1. Ta3SeBr7 [No. 156]: r2SCAN+rVV10 Ta 5d PDOS per atom integrated over occupied states 3.9, barycentre of the filled part of the Ta 5d band referenced to the valence band edge Ev -2.68 eV, Se 4p PDOS per atom integrated over occupied states 4.3, barycentre of the filled part of the Se 4p band referenced to the valence band edge Ev -3.07 eV, Br 4p PDOS per atom integrated over occupied states 5.2, barycentre of the filled part of the Br 4p band referenced to the valence band edge Ev -3.96 eV
2. TaAl7 [Fm-3m]: r2SCAN meta-GGA Ta 5d PDOS per atom integrated over occupied states 4.4, Ta 5d-band center vs. EF (occupied states) -2.55 eV, Al 3p PDOS per atom integrated over occupied states 2.1, Al 3p-band center vs. EF (occupied states) -4.42 eV
3. HfTiPdAg [No. 99]: r2SCAN meta-GGA Hf 5d PDOS per atom integrated over occupied states 3.1, Hf 5d-band center vs. EF (occupied states) -1.89 eV, Ti 3d PDOS per atom integrated over occupied states 2.9, Ti 3d-band center vs. EF (occupied states) -1.16 eV, Pd 4d PDOS per atom integrated over occupied states 9.3, Pd 4d-band center vs. EF (occupied states) -3.35 eV
4. tin(II) bromide [No. 176]: r2SCAN+rVV10 Sn 5s PDOS per atom integrated over occupied states 1.9, barycentre of the filled part of the Sn 5s band referenced to the valence band edge Ev -4.70 eV, Sn 5p PDOS per atom integrated over occupied states 1.5, Br 4p PDOS per atom integrated over occupied states 5.3, barycentre of the filled part of the Br 4p band referenced to the valence band edge Ev -1.98 eV
5. YZrRu6B4 [No. 47]: r2SCAN meta-GGA Y 4d PDOS per atom integrated over occupied states 1.9, Y 4d-band center vs. EF (occupied states) -2.38 eV, Zr 4d PDOS per atom integrated over occupied states 2.8, Zr 4d-band center vs. EF (occupied states) -2.27 eV, Ru 4d PDOS per atom integrated over occupied states 7.2, Ru 4d-band center vs. EF (occupied states) -2.81 eV
6. LiLuW2O8 [No. 13]: r2SCAN meta-GGA O 2p PDOS per atom integrated over occupied states 4.9, barycentre of the filled part of the O 2p band referenced to the valence band edge Ev -2.21 eV
7. SrLaI4 [No. 15]: r2SCAN+rVV10 La 5d PDOS per atom integrated over occupied states 2.1, La 4f PDOS per atom integrated over occupied states 0.2, La 4f-band center vs. EF (occupied states) -2.70 eV, I 5p PDOS per atom integrated over occupied states 5.5, I 5p-band center vs. EF (occupied states) -5.11 eV
8. ordered ScHf0.25Zr0.75N2 [No. 166]: r2SCAN meta-GGA N 2p PDOS per atom integrated over occupied states 4.2, N 2p-band center vs. EF (occupied states) -4.78 eV
9. VWMnCo9 [No. 160]: r2SCAN meta-GGA V 3d PDOS per atom integrated over occupied states 3.9, V 3d-band center vs. EF (occupied states) -2.66 eV, W 5d PDOS per atom integrated over occupied states 5.1, W 5d-band center vs. EF (occupied states) -3.64 eV, Mn 3d PDOS per atom integrated over occupied states 5.7, Mn 3d-band center vs. EF (occupied states) -2.38 eV
10. Na5Hf2F13 [No. 12]: r2SCAN meta-GGA Hf 5d PDOS per atom integrated over occupied states 1.4, barycentre of the filled part of the Hf 5d band referenced to the valence band edge Ev -2.64 eV, F 2p PDOS per atom integrated over occupied states 5.6, barycentre of the filled part of the F 2p band referenced to the valence band edge Ev -1.44 eV
11. RbTaWO6 [Ima2]: r2SCAN meta-GGA Rb 4p PDOS per atom integrated over occupied states 6.0, barycentre of the filled part of the Rb 4p band referenced to the valence band edge Ev -8.85 eV, Ta 5d PDOS per atom integrated over occupied states 2.3, barycentre of the filled part of the Ta 5d band referenced to the valence band edge Ev -3.39 eV, W 5d PDOS per atom integrated over occupied states 3.0, barycentre of the filled part of the W 5d band referenced to the valence band edge Ev -4.16 eV
12. Ba2Pt4AuGe3 [No. 115]: r2SCAN meta-GGA Ba 5p PDOS per atom integrated over occupied states 6.0, Ba 5p-band center vs. EF (occupied states) -13.18 eV, Pt 5d PDOS per atom integrated over occupied states 9.1, Pt 5d-band center vs. EF (occupied states) -3.27 eV, Au 5d PDOS per atom integrated over occupied states 9.7, Au 5d-band center vs. EF (occupied states) -4.33 eV
13. C11H10F3IN2O3S [No. 2]: r2SCAN+rVV10 F 2p PDOS per atom integrated over occupied states 5.1, barycentre of the filled part of the F 2p band referenced to the valence band edge Ev -5.84 eV
14. ZrRhSi3 [No. 65]: r2SCAN meta-GGA Zr 4d PDOS per atom integrated over occupied states 3.1, Zr 4d-band center vs. EF (occupied states) -2.39 eV, Rh 4d PDOS per atom integrated over occupied states 8.4, Rh 4d-band center vs. EF (occupied states) -3.92 eV, Si 3p PDOS per atom integrated over occupied states 2.8, Si 3p-band center vs. EF (occupied states) -4.15 eV
15. lanthanum yttrium sulfide [No. 11]: r2SCAN meta-GGA La 5d PDOS per atom integrated over occupied states 1.7, La 4f PDOS per atom integrated over occupied states 0.2, barycentre of the filled part of the La 4f band referenced to the valence band edge Ev -1.67 eV, Y 4d PDOS per atom integrated over occupied states 1.7, S 3p PDOS per atom integrated over occupied states 4.7, barycentre of the filled part of the S 3p band referenced to the valence band edge Ev -2.09 eV
16. ScMnPdPt [No. 216]: r2SCAN meta-GGA Sc 3d PDOS per atom integrated over occupied states 1.8, Sc 3d-band center vs. EF (occupied states) -3.03 eV, Mn 3d PDOS per atom integrated over occupied states 5.4, Mn 3d-band center vs. EF (occupied states) -3.47 eV, Pd 4d PDOS per atom integrated over occupied states 9.4, Pd 4d-band center vs. EF (occupied states) -3.52 eV
17. Ru5InSi4 [No. 123]: r2SCAN meta-GGA Si 3p PDOS per atom integrated over occupied states 2.5, Si 3p-band center vs. EF (occupied states) -5.05 eV
18. TaGa3 [No. 139]: r2SCAN meta-GGA Ta 5d PDOS per atom integrated over occupied states 4.4, Ta 5d-band center vs. EF (occupied states) -2.95 eV, Ga 4s PDOS per atom integrated over occupied states 1.0, Ga 4s-band center vs. EF (occupied states) -7.44 eV, Ga 4p PDOS per atom integrated over occupied states 2.1, Ga 4p-band center vs. EF (occupied states) -4.90 eV
19. CsC4O2N2H3S [C2/m]: r2SCAN meta-GGA N 2p PDOS per atom integrated over occupied states 3.7, barycentre of the filled part of the N 2p band referenced to the valence band edge Ev -6.68 eV, H 1s PDOS per atom integrated over occupied states 0.6, barycentre of the filled part of the H 1s band referenced to the valence band edge Ev -7.54 eV, S 3p PDOS per atom integrated over occupied states 4.5, barycentre of the filled part of the S 3p band referenced to the valence band edge Ev -1.51 eV
20. Sr2IrBiN [No. 123]: r2SCAN+rVV10 N 2p PDOS per atom integrated over occupied states 4.2, N 2p-band center vs. EF (occupied states) -4.85 eV
21. Mn3Co3Si2 [No. 160]: r2SCAN meta-GGA Mn 3d PDOS per atom integrated over occupied states 5.8, Mn 3d-band center vs. EF (occupied states) -2.87 eV, Co 3d PDOS per atom integrated over occupied states 7.9, Co 3d-band center vs. EF (occupied states) -2.58 eV, Si 3p PDOS per atom integrated over occupied states 3.3, Si 3p-band center vs. EF (occupied states) -4.88 eV
22. Hg2PO3F [Ibam]: r2SCAN meta-GGA Hg 5d PDOS per atom integrated over occupied states 9.9, barycentre of the filled part of the Hg 5d band referenced to the valence band edge Ev -5.14 eV, P 3p PDOS per atom integrated over occupied states 1.0, barycentre of the filled part of the P 3p band referenced to the valence band edge Ev -5.72 eV, O 2p PDOS per atom integrated over occupied states 5.1, barycentre of the filled part of the O 2p band referenced to the valence band edge Ev -3.41 eV
23. Y4PtPS2 [P2/m]: r2SCAN meta-GGA Y 4d PDOS per atom integrated over occupied states 2.0, Y 4d-band center vs. EF (occupied states) -3.28 eV, Pt 5d PDOS per atom integrated over occupied states 9.0, Pt 5d-band center vs. EF (occupied states) -3.67 eV, P 3p PDOS per atom integrated over occupied states 4.0, P 3p-band center vs. EF (occupied states) -3.04 eV
24. Mg2Sn2Bi [No. 11]: r2SCAN+rVV10 Sn 5s PDOS per atom integrated over occupied states 1.8, Sn 5s-band center vs. EF (occupied states) -7.03 eV, Sn 5p PDOS per atom integrated over occupied states 3.1, Sn 5p-band center vs. EF (occupied states) -2.88 eV, Bi 6s PDOS per atom integrated over occupied states 1.9, Bi 6s-band center vs. EF (occupied states) -11.07 eV
25. ZnFeO(PO4) [No. 9]: r2SCAN+U O 2p PDOS per atom integrated over occupied states 5.2, barycentre of the filled part of the O 2p band referenced to the valence band edge Ev -3.46 eV
26. Ba2(C2HO4)2(C2O4)·2H2O [No. 14]: r2SCAN+rVV10 O 2p PDOS per atom integrated over occupied states 4.8, barycentre of the filled part of the O 2p band referenced to the valence band edge Ev -3.50 eV
27. LaRhGa [No. 62]: r2SCAN meta-GGA Ga 4s PDOS per atom integrated over occupied states 1.2, Ga 4s-band center vs. EF (occupied states) -6.57 eV, Ga 4p PDOS per atom integrated over occupied states 1.9, Ga 4p-band center vs. EF (occupied states) -2.45 eV
28. YRhPdZn [No. 216]: r2SCAN meta-GGA Zn 3d PDOS per atom integrated over occupied states 10, Zn 3d-band center vs. EF (occupied states) -7.32 eV
29. CmSi3N5 [No. 19]: r2SCAN meta-GGA N 2p PDOS per atom integrated over occupied states 4.5, barycentre of the filled part of the N 2p band referenced to the valence band edge Ev -3.23 eV
30. AgInF5 [No. 71]: r2SCAN meta-GGA Ag 4d PDOS per atom integrated over occupied states 9.3, barycentre of the filled part of the Ag 4d band referenced to the valence band edge Ev -2.07 eV, In 5s PDOS per atom integrated over occupied states 0.4, barycentre of the filled part of the In 5s band referenced to the valence band edge Ev -5.58 eV, In 5p PDOS per atom integrated over occupied states 0.5, barycentre of the filled part of the In 5p band referenced to the valence band edge Ev -3.66 eV
31. Sr3Au4Ga4 [No. 71]: r2SCAN meta-GGA Au 5d PDOS per atom integrated over occupied states 9.6, Au 5d-band center vs. EF (occupied states) -5.00 eV, Ga 4s PDOS per atom integrated over occupied states 1.5, Ga 4s-band center vs. EF (occupied states) -6.21 eV, Ga 4p PDOS per atom integrated over occupied states 2.5, Ga 4p-band center vs. EF (occupied states) -2.66 eV
32. Pd12Cu6Sb [No. 148]: r2SCAN meta-GGA Sb 5p PDOS per atom integrated over occupied states 3.1, Sb 5p-band center vs. EF (occupied states) -4.95 eV